Computed values

Compound	Space group	Functional	Density ρ [g cm⁻³]	E_compound − E_competing phases [meV per atom]	Cohesive energy per atom [eV per atom]	Electronic density of states at the Fermi level N(E_F) [per eV per atom]
Rh2VO6	P42/mnm	r2SCAN meta-GGA	6.41	24	5.15	0.28